formula; space group; functional; calculated bandgap [eV]
Al2SnTe; I-42d; HSE06; 1.66